Task: estimate the harmonic transition-state theory on rev-vdW-DF2 result for the bond scission of adsorbed Nb(CH3)3 that gives Nb(CH3)2* and CH3* on the Si-terminated (10-12) surface of NbSi2 (remark: this method missed its lab check on barriers; the surface itself rearranges; an earlier saddle may be higher; only an estimate, as no saddle converged).
Answer: log10(kf/s⁻¹) at 200 °C 11.1, log10(kf/s⁻¹) at 300 °C 11.5 and log10(kf/s⁻¹) at 400 °C 11.8

Q: What does scalar-relativistic r2SCAN give for a free pair of neutral zirconium and rhenium atoms (projectile: Re, target: Zr at rest, energy: lab frame, scattering: classical, potential: repulsive part, state: lowest found) (remark: not checked against measurements)?
A: The Sn(E = 304 eV) is 631 eV Å², the Sn(E = 912 eV) is 1290 eV Å², the Sn(E = 3041 eV) is 2550 eV Å² and the Sn(E = 9124 eV) is 4260 eV Å².

Task: estimate the ωB97M(2)//PBE0-D3(BJ) result for the gas-phase reaction Si2H6 + HF → SiH3F + SiH4 (remark: not checked against measurements; the barrier from the reactants' complex may be much higher).
Answer: Δ‡H (one step, 298 K, from separated reactants) 148.8 kJ mol⁻¹

Task: estimate the HSE06 (partly with r2SCAN force constants) + T-matrix and Boltzmann transport result for an O interstitial in AlN (defect charge -2, conc. 1E20 cm-3, temp. 300 K, relaxation-time approx., w/o free-carrier scattering) (remark: the same calculation in r2SCAN missed its lab check on dopants that give free carriers; the defect's scattering is probably a little low).
Answer: phonon frequency at 50% cumulative lattice thermal conductivity 3.0 THz and phonon mean free path ℓ at which the normalised accumulated κ is 50% 360 nm

Q: What does ωB97M-V//r2SCAN+rVV10 give for the reaction tBuCOOH → O2CtBu* + H* (by O-H scission, opening one of the surface's Si-N bonds; tBuCOOH = pivalic acid) on amorphous Si3N4 with surface densities of 4.3 NH2 and 4.3 NH per nm² (1.16 nm² surface unit cell) (remark: not checked against measurements; its edge-sharing tetrahedra may be unusually reactive; one patch of a glass that a learned potential made; the slab has a lower form)?
A: The reaction energy to the adsorbed products, relative to the separated reactants is -1.43 eV.

Q: What does ωB97X-D3(BJ) give for the activated complex in the gas-phase protolytic reaction between TaBr5 and CH3OH that yields Ta(CH3O)Br4 and HBr (on the singlet potential energy surface)?
A: The r_Ta–Br (breaking bond) is 2.84 Å, the Mayer bond order (MBO) of the Ta–Br bond being broken is 0.49, the r_H–O (breaking bond) is 1.44 Å, the Mayer bond order (MBO) of the H–O bond being broken is 0.20, the Ta-O distance (forming bond) is 1.97 Å and the MBO of the forming Ta–O bond is 0.87.

Q: What does DD-r2SCAN give for an O vacancy defect in hexagonal La2O3 (P-3m1) (energetically preferred configuration in each charge state) (remark: not checked against measurements)?
A: The lowest of the three principal elastic dipole components, charge +2, Fermi level pinned to the VBM (positive = lattice dilation) is 0.5 eV, the elastic dipole tensor, middle principal component, q = +2, EF at VBM, positive if the defect expands the lattice is 0.5 eV and the most positive principal value of the elastic dipole tensor for charge state +2, Fermi level pinned at the VBM (positive for an expansive defect) is 3.4 eV.

Task: estimate the HSE06 ΔSCF on r2SCAN geometries result for a Ga atom (neighbours O at 1.77, 1.80 and 1.81 Å; nearest metal Zn at 2.93 Å; 2.48 Å from the defect) at an O vacancy (charge +2; the missing O was bonded to 1 Ga and 3 Zn; nearest metals Ga at 2.5 Å, Zn at 2.6 Å, Zn at 2.7 Å, Zn at 2.8 Å and Ga at 3.6 Å) in amorphous oxide of Ga and Zn in the atomic ratio 1:1 (remark: not checked against measurements; a learned potential made the glass; includes a lasting rearrangement of the glass; without the cell's charged background, about 0.2 eV higher per unit of positive charge).
Answer: Ga 2p chemical shift in binding energy, referenced to the average of all Ga sites in the defect-free film 1.11 eV

Q: What does ωB97M-V/SMD//B3LYP-D4 with 12 explicit outer waters plus a DLPNO-CCSD(T) correction found without them give for the aqueous ligand exchange [Al(H2O)6]³⁺ + C4H2O4²⁻ → [Al(C4H2O4)(H2O)4]⁺ + 2 H2O (ligand, in any protonation state: maleate) (remark: the same calculation in ωB97M-V/SMD missed its lab check; the method's mean absolute error on like measurements is 2.3 log units)?
A: The log₁₀ K_bind (25 °C) is 8.3.

Q: What does PBEsol + transition-state theory with r2SCAN vibrations give for V_Pd-V_Si divacancy in Pd2Si (P-62m) (remark: the same calculation in r2SCAN missed its lab check on diffusion in compounds; the vibrations may not be converged with the k-points; a lower path may exist; may depend on the cell's size; the crystal distorts easily, so it may depend on the cell; may be far off, as the crystal is nearly unstable; an unusually small prefactor, for which the harmonic approximation is untested)?
A: The log10(D_defect,c / cm² s⁻¹) at 300 °C is -9.4.

Task: estimate the r2SCAN-D4/SMD//B3LYP-D4 with no outer waters result for the aqueous conversion of [TeCl2(OH)2(H2O)] (distorted square pyramidal, singlet) to [TeCl2(OH)2] (seesaw, singlet) (stoichiometry completed with H₂O(l)) (remark: not checked against measurements).
Answer: standard Gibbs energy change (ΔG°, 25 °C) -2.1 kJ mol⁻¹

Task: estimate the HSE06 (partly with r2SCAN force constants) + T-matrix and Boltzmann transport result for a substitutional Ga atom in Ge (q = -1, defect density 1×10²⁰ cm⁻³, without phonon-carrier scattering) (remark: the same calculation in r2SCAN missed its lab check on dopants that give free carriers).
Answer: phonon heat conductivity at a temperature of 200 K 95.2 W/(m K), phonon heat conductivity at a temperature of 400 K 46.0 W/(m K) and phonon heat conductivity at a temperature of 600 K 29.8 W/(m K)

Task: estimate the transition-state theory on r2SCAN+rVV10 result for the reaction SiMe2(nBu)(NMe2) → SiMe2(nBu)* + NMe2* (SiMe2(nBu)(NMe2) = butyl(dimethylamino)dimethylsilane) on clean Ru(0001) surface (supercell area 1.01 nm², p_gas = 10 Pa) (remark: this method missed its lab check on sticking probabilities; a lower path may exist; crowded by its periodic images; with estimated vibrations).
Answer: log10 of the pre-exponential factor for the reaction from the adsorbed state in s⁻¹ at 250 °C 12.2 and log10 of the surface reaction rate constant relative to the adsorbed state, k in s⁻¹, T = 250 °C 2.5

Q: What does r2SCAN + spin-orbit coupling give for orthorhombic OsB2 (Pmmn) (r2SCAN structure, axes a < c < b)?
A: The ballistic conductance per unit area across the (111) plane is 0.448 ×10¹⁵ S/m².

Q: What does binary-encounter-Bethe (BEB) theory on Hartree-Fock orbitals with an ωB97M-V threshold give for gaseous BCl(NH2)2 (name: diaminochloroborane) (remark: not checked against measurements)?
A: The total cross section for ionization by electron impact at 70 eV is 9.79 Å², the total cross section for ionization by electron impact at 100 eV is 9.58 Å², the total cross section for ionization by electron impact at 200 eV is 7.64 Å², the total cross section for ionization by electron impact at 500 eV is 4.49 Å² and the total cross section for ionization by electron impact at 1000 eV is 2.72 Å².

Task: estimate the r2SCAN result for Se substituting for N in GaN (defect charge of +1) (remark: such values missed their lab check, which had only other elements).
Answer: Ga 2p binding-energy shift from the defect-free crystal in the initial-state approximation (average of 4 atoms 2.3 Å from the defect center) 0.84 eV and initial-state ΔBE(Ga 2p) vs. defect-free crystal (single atom at r = 3.3 Å from defect center) 0.52 eV

Q: What does RPBE ΔSCF on r2SCAN+rVV10 geometries give for an F atom (bonded to Ir of the surface) of adsorbed atomic F on clean Ir(111) surface (0.98 nm⁻² coverage) (remark: not checked against measurements)?
A: The ΔBE(F 1s) vs. F bonded to H in HF(g) (adsorbate-free surface work function Φ added) is -7.07 eV.

Task: estimate the scalar-relativistic r2SCAN result for a free pair of neutral boron and hafnium atoms (lowest-energy spin-unrestricted solution found).
Answer: total spin squared ⟨S²⟩ at an interatomic distance of 1 Å 0.76, total spin squared ⟨S²⟩ at an interatomic distance of 1.1 Å 0.76, total spin squared ⟨S²⟩ at an interatomic distance of 1.2 Å 0.75, total spin squared ⟨S²⟩ at an interatomic distance of 1.3 Å 0.75, total spin squared ⟨S²⟩ at an interatomic distance of 1.4 Å 0.75 and total spin squared ⟨S²⟩ at an interatomic distance of 1.5 Å 0.77

Task: estimate the r2SCAN+rVV10 result for a substrate-free Hf0.5Zr0.5O2 film with a thickness of 8 cation layers, cut parallel to the (110) plane of the polar Pca21 crystal (peroxo species formed by adding 3 O to each surface of a 37 Å² cell, c-axis polarization, Hf and Zr occupying alternate cation planes) (remark: not checked against measurements).
Answer: cation Bader charge averaged over cation layer 7 (layer 1 at the face with the higher vacuum level) 2.67 e and cation Bader charge averaged over cation layer 8 (layer 1 at the face with the higher vacuum level) 2.61 e

Q: What does RPBE on PBEsol geometries give for substitutional Ge (W site) at the 1/2⟨111⟩ dislocation of screw character in W (Im-3m) (b = 1/2⟨111⟩, line direction ⟨111⟩, defect spacing of 8.2 Å along the line) (remark: the same calculation in r2SCAN missed its lab check)?
A: The defect–dislocation binding energy, positive for attraction is 0.90 eV.

Task: estimate the LDA result for monoclinic (P21/c) HfO2 with Al on 6.25% of the cation sites and Nb on 6.25% of the cation sites (clamped to the polar phase's (001) plane at -2% biaxial strain, in its own lowest orientation, one quasi-random Hf28Al2Nb2O64 cell) (remark: not checked against measurements).
Answer: tr(ε^S)/3 (static, relative) 17.7, zero-frequency out-of-plane permittivity, strain-clamped, with the long axis along the film normal and an in-plane twofold axis 15.0, average high-frequency dielectric constant ε∞ 5.09, smallest principal component of the clamped static dielectric tensor 14.7, ε2^S (static, ε1^S ≤ ε2^S ≤ ε3^S, principal values) 18.9 and maximum principal value of the clamped static dielectric tensor (constant strain) 19.5

Q: What does harmonic transition-state theory on optB88-vdW//rev-vdW-DF2 give for the CH3CH(CH3)CH(CH3)CH3_ads → CH3CH(CH3)C(CH3)CH3_ads + H_ads step on the Ru/Si-terminated surface of CsCl-type RuSi(110) (remark: the same calculation in rev-vdW-DF2 missed its lab check on barriers; the barrier may be too low, as DFT didn't follow the whole path)?
A: The log10(kf/s⁻¹) at 200 °C is -2.4, the log10(kf/s⁻¹) at 300 °C is 0.1, the log10(kf/s⁻¹) at 400 °C is 1.9, the log₁₀(k_−1/s⁻¹), reverse step, per site with θ = 1 for each reacting adsorbate, T = 300 °C is 5.4 and the log10 of the reaction probability per gas-surface collision at 300 °C is -10.4.

Q: What does PBEsol on r2SCAN geometries give for Ru migration by the vacancy mechanism in Ti2N (P42/mnm) (on Ti's site, paired with a vacancy of Ti) (remark: the same calculation in r2SCAN missed its lab check)?
A: The activation energy for diffusion with a frozen-in vacancy concentration is 2.45 eV.

Task: estimate the RPBE//rev-vdW-DF2 result for Ti(CH3NCH2)(N(CH3)2)2Cp adsorbed on Si-terminated C49-TiSi2(021) (axes a < c < b) (remark: the same calculation in rev-vdW-DF2 missed its lab check).
Answer: energy of formation from Ti(s), CH4(g), NH3(g) and H2(g) 12.70 eV

Task: estimate the r2SCAN result for a near-interface Si dangling bond backed by three C, Al2O3 on 4H-SiC(0001) (0.9 Å into the 4H-SiC from interface 1, the Si face, (0001), of 4H-SiC against Al2O3, total charge +1, reaction: Si-H + H on an anion → bare Si + H2) (remark: one path at one site in one model; the H2 is bound to the site; the same calculation in HSE06 missed its lab check).
Answer: energy of the initial state relative to the neutral dangling bond alone, H2 in the gas and a hole at the valence edge of 4H-SiC -2.18 eV

Task: estimate the rev-vdW-DF2 result for *Al(CH3)Br → *Al(CH3) + *Br on the Al/Sc-terminated Al3Sc(111) facet (remark: this method missed its lab check).
Answer: barrier height from the adsorbed reactant to the transition state 0.16 eV

Task: estimate the transition-state theory with Eckart tunneling on r2SCAN-D4//ωB97X-D3(BJ) result for the gas-phase oxidative addition of NH3 to RuCl2(CO)2 to form RuH(NH2)Cl2(CO)2 (remark: the same calculation in ωB97M-V missed its lab check on rates; may be far slower at low pressure; the pair may be trapped as a complex).
Answer: log10 of the high-pressure-limit rate constant (cm³ molecule⁻¹ s⁻¹) at 100 °C -23.7, log10 of the high-pressure-limit rate constant (cm³ molecule⁻¹ s⁻¹) at 200 °C -21.5, log10 of the high-pressure-limit rate constant (cm³ molecule⁻¹ s⁻¹) at 300 °C -20.1 and log10 of the high-pressure-limit rate constant (cm³ molecule⁻¹ s⁻¹) at 400 °C -19.0

Task: estimate the CCSD(T)//ωB97X-D3(BJ) result for the gas-phase dissociative electron attachment e⁻ + Si2H5(NiPr2) → SiH3SiHN(CH(CH3)2)2 + H⁻ (parent molecule: (diisopropylamino)disilane) (remark: not checked against measurements).
Answer: thermodynamic energy threshold E_thr at 0 K 2.90 eV

Q: What does r2SCAN molecular dynamics give for one impact of a neutral 75 eV Ar atom on bare Cu(111) (incident along the normal, aimed at a point 0.1 Å from the highest Cu atom, on a line that passes 0.10 Å from Cu at the top and 1.36 Å from Cu 2.1 Å below the top, slab at 0 K, depths below the host's highest atom, negative above it) (remark: the pseudopotentials make the closest collision's repulsion too high; one trajectory, not a mean)?
A: The slab KE at t = 0.7 fs is 0.00 eV, the slab KE at t = 4.1 fs is 0.00 eV, the slab KE at t = 7.5 fs is 0.00 eV, the slab KE at t = 10.9 fs is 0.00 eV, the slab KE at t = 14.5 fs is 0.49 eV and the slab KE at t = 17 fs is 12.53 eV.

Task: estimate the RPBE//rev-vdW-DF2 result for the reaction CH3CH2CH2CH2* → CH3CH2CH2CH* + H* on N/Ti-terminated TiN(100) (remark: not checked against measurements).
Answer: reaction energy with each species adsorbed separately 1.55 eV

Task: estimate the r2SCAN+rVV10//rev-vdW-DF2 result for CHC overlayer on Rh(111) (1.01 nm² surface supercell) (remark: the surface itself rearranges; the slab's lower magnetic state isn't used).
Answer: average formation energy per adsorbate at a coverage of 9.9 nm⁻², relative to gas-phase CH4 and H2 3.71 eV

Q: What does PBEsol on r2SCAN geometries give for P_Ta in a-Ta2N (average over sites) (remark: not checked against measurements; a learned potential made the glass)?
A: The substitution energy relative to bulk P and bulk Ta is 0.96 eV.